bare (0001) face of beta-Si3N4, C atom (in C2H5; bonded to 2 H and C, and to Si of the surface; one of 3 alike) of reacted AlEt3 (split into Al (on N) and 3 × C2H5 (on Si)), surface coverage 0.67 nm⁻² by r²SCAN on r²SCAN+rVV10 geometries (remark: the surface is metastable, as it has a lower form; other products may be lower) → Bader charge of C (ground state) -0.66 e, Bader charge of C (with the core hole, counting its charge) -1.36 e, adsorbate's gain of Bader electrons with the core hole (which overstates the charge transfer) 0.26, range of the initial-state C 1s shifts over the like atoms (highest less lowest) 0.26 eV